DFT results

Calculations on a substitutional I impurity at the Se site (ISe) (site 1 of 2) in HfSeS (P-3m1) (1 in every 16 substituted) with PBE+D3(BJ) (remark: doubtful) yield a net spin moment of the cell of 0.243 μB and a largest spin moment on one atom of 0.020 μB.
With GGA-PBE, we obtain for a substitutional Sn impurity at the Al site (Sn_Al) in VCr₂AlO₆ (R3) (1 in every 4 substituted) (remark: not the ground state) a net spin moment of the cell of 33 μB and a largest spin moment on one atom of 2.487 μB.
Calculations on a neutral Fe vacancy defect (VFe) (site 1 of 2) in PbFe₂TiO₆ (R3) (calculated in a cell of 40 atoms) with GGA-PBEsol yield a net spin moment of the cell of 8.002 μB and a largest spin moment on one atom of 3.654 μB.
Calculations on a neutral Si vacancy defect (VSi) in TiGeSi₂O₈ (Immm) (calculated in a cell of 36 atoms) with r²SCAN yield a net spin moment of the cell of 3.999 μB.
With rSCAN, we obtain for a neutral Ga vacancy defect (VGa) (site 2 of 6) in Ga₆N₅P (Cm) (calculated in a cell of 24 atoms) (remark: doubtful: the moment doesn't fit the electron count, so bands are partly filled on this k-mesh) a net spin moment of the cell of 2.125 μB and a largest spin moment on one atom of 0.264 μB.
Calculations on a neutral Mg vacancy defect (VMg) (site 2 of 3) in Mg₄HfTiO₈ (P222₁) (calculated in a cell of 28 atoms) with mBJ yield a net spin moment of the cell of 2 μB and a largest spin moment on one atom of 0.759 μB.
Calculations on a substitutional Sc impurity at the Ti site (ScTi) in TiSi₅C₆ (P3m1) (1 in every 4 substituted) with GGA-PBE yield a net spin moment of the cell of 0.913 μB and a largest spin moment on one atom of 0.106 μB.
Calculations on a neutral S vacancy defect (VS) in ZrSSe (P3m1) (calculated in a cell of 27 atoms) with PBE+D3(BJ) (remark: doubtful) yield a net spin moment of the cell of 0.269 μB and a largest spin moment on one atom of 0.024 μB.
Calculations on a substitutional C impurity at the N site (CN) in rock-salt YN (Fm-3m) (1 in every 16 substituted) with GGA-PBE (remark: doubtful: the moment doesn't fit the electron count, so bands are partly filled on this k-mesh) yield a net spin moment of the cell of 0.778 μB and a largest spin moment on one atom of 0.164 μB.
Calculations on a neutral Ga vacancy defect (VGa) in GaAlInN₃ (P3m1) (calculated in a cell of 24 atoms) with GGA-PBEsol (remark: doubtful: the moment doesn't fit the electron count, so bands are partly filled on this k-mesh) yield a net spin moment of the cell of 1.476 μB and a largest spin moment on one atom of 0.142 μB.
With GGA-PBEsol, we obtain for a neutral H interstitial in Al8As7Sb (Pm) (32-atom cell) (remark: doubtful) a net spin moment of the cell of 0.266 μB and a largest spin moment on one atom of 0.045 μB.
With GGA-PBE, we obtain for a substitutional In impurity at the Ge site (InGe) in KAgGeF₆ (F-43m) (1 in every 4 substituted) a net spin moment of the cell of 1 μB and a largest spin moment on one atom of 0.225 μB.
Calculations on a neutral Sc vacancy defect (VSc) (site 2 of 3) in Sc₅AlN₆ (P2/m) (calculated in a cell of 24 atoms) with SCAN (remark: doubtful: the moment doesn't fit the electron count, so bands are partly filled on this k-mesh) yield a net spin moment of the cell of 1.951 μB and a largest spin moment on one atom of 0.461 μB.
With LDA+U, we obtain for a neutral Co vacancy defect (VCo) in HT-LiCoO₂ (calculated in a cell of 28 atoms) a net spin moment of the cell of 3 μB and a largest spin moment on one atom of 0.342 μB.
Calculations on the neutral W self-interstitial (Wᵢ) in W₄S₇Se (Cm) (calculated in a cell of 24 atoms) with r²SCAN+rVV10 yield a net spin moment of the cell of 0.067 μB and a largest spin moment on one atom of 0.023 μB.
With r²SCAN+rVV10, we obtain for a neutral Mn vacancy defect (VMn) in MnSe (R-3m) (calculated in a cell of 28 atoms) (remark: doubtful: the moment doesn't fit the electron count, so bands are partly filled on this k-mesh) a net spin moment of the cell of 3.305 μB and a largest spin moment on one atom of 4.334 μB.
Calculations on In substituting for Pb in galena (PbS) (Fm-3m) (6.25% In) with LDA (remark: doubtful) yield a net spin moment of the cell of 0.000 μB and a largest spin moment on one atom of 0.000 μB.
Calculations on a neutral Co vacancy defect (VCo) in Fe₄Co₃Pd (Im-3m) (calculated in a cell of 32 atoms) with r²SCAN (remark: doubtful) yield a net spin moment of the cell of 70.23 μB.
With LDA, we obtain for a substitutional Te impurity at the I site (TeI) (site 3 of 6) in CuI (P3m1) (Te doping level: 5.56%) (remark: doubtful: the moment doesn't fit the electron count, so bands are partly filled on this k-mesh) a net spin moment of the cell of 0.555 μB and a largest spin moment on one atom of 0.138 μB.
With r²SCAN, we obtain for a neutral Tl vacancy defect (VTl) in a sheet of Tl₂O (calculated in a cell of 36 atoms) (remark: doubtful) a net spin moment of the cell of 0.000 μB and a largest spin moment on one atom of 0.000 μB.
With r²SCAN, we obtain for a neutral Zn vacancy defect (VZn) in perovskite KZnF₃ (Pm-3m) (calculated in a cell of 35 atoms) a net spin moment of the cell of 2 μB and a largest spin moment on one atom of 0.122 μB.
Calculations on Se substituting for Br in AuBr (Fddd) (under +2% of biaxial strain in the (110) plane, 1 in 16) with GGA-PBE yield a net spin moment of the cell of 1 μB and a largest spin moment on one atom of 0.336 μB.
With GGA-PBE, we obtain for a neutral Sc vacancy defect (VSc) (site 1 of 3) in YSc₅N₆ (C2/m) (calculated in a cell of 24 atoms) (remark: doubtful) a net spin moment of the cell of 0.152 μB and a largest spin moment on one atom of 0.017 μB.
Calculations on a neutral P vacancy defect (VP) in In₂GaPAs₂ (P3m1) (calculated in a cell of 24 atoms) with HSE yield a net spin moment of the cell of 0.996 μB and a largest spin moment on one atom of 0.084 μB.